DFT results

Formula & Symmetry & Theory & Magnetic moment [μB/atom] \\
\hline
monoclinic In5Sn2Bi5 & C2/m & r2SCAN+rVV10 & 0.00 \\
MnCd2In4Pb2 & Cmmm & r2SCAN & 0.00 \\
trigonal KYMg2Se4 & P-3m1 & r2SCAN & 0.00 \\
InBi & P63/mmc & r2SCAN & 0.00 \\
rhombohedral LiMgB2H & R3m & PBEsol & 0.00 \\
monoclinic BaGa4O7 & C2/c & r2SCAN & 0.00 \\
rhombohedral CaYHf2N4 & R-3m & r2SCAN & 0.00 \\
cubic antiperovskite Ca3BiN & - & r2SCAN & 0.00 \\
triclinic Ca4CoHf5Ti5SbO28 & P1 & r2SCAN+rVV10 & 0.00 \\
Zr4Mo3Tc5 & P-6m2 & r2SCAN & 0.00 \\
monoclinic Pd2I3Br & P21 & r2SCAN & 0.00 \\
zircon-type NbBO4 & - & r2SCAN & 0.00 \\
cubic K4Al4Sn19 & I-43m & r2SCAN+rVV10 & 0.00 \\
cubic Ta3Be2GaC & Fd-3m & PBEsol & 0.00 \\
orthorhombic CuSi2N3 & Cmc21 & r2SCAN+rVV10 & 0.00 \\
cubic V2ReMn & Fm-3m & r2SCAN & 0.04 \\